Computed values

At the DFT (PBE) level, PdPtAs4 [P-1] ((1,1) superlattice) shows a B0 of 81 GPa.